Computed values

We ran DD-r2SCANH with spin-orbit coupling on Cu2Cd2Zn5GeS10 (space group C2) and found that its calculated band gap is 2.27 eV.
We ran hybrid DFT (HSE06) on orthorhombic calcium bismuth tantalate and found that its calculated least direct gap is 4.30 eV and its calculated band gap with spin-orbit coupling is 4.04 eV.